Ru(C6H6)(CHD)-based thermal ALD of Ru on a Ru(0001) substrate with N2O as the counter-reactant, doses: 10 Pa for 2 s then 100 Pa for 10 s, with 5 s purges, chd: 1,3-cyclohexadiene / a mean-field microkinetic model on optB88-vdW//rev-vdW-DF2 (worse than guessing on published processes) (remark: this model missed its lab check; the model has no sink for the precursor's carbon, so any that stays limits growth; no growth of Ru, with solid C favoured; that may be false, as this functional puts deposition too far uphill) / net GPC (Ru, 100 °C) 0.00 atoms/nm² / net GPC (Ru, 200 °C) 0.00 atoms/nm²